Computed values

FeBiO in R-3m
functional: r²SCAN
volume per atom: 18 Å3/atom